Simulation summary

PBEsol predicts that random vacancies on the Zr sublattice of Al3Zr (I4/mmm) (D0_23 structure, 2.9 defects per 100 lattice sites, i.e. 12% of the Zr sublattice) has a shortest distance from Zr to the nearest Zr of 3.91 Å, a shortest distance from Zr to the nearest Al of 2.77 Å and a shortest distance from Al to the nearest Al of 2.69 Å.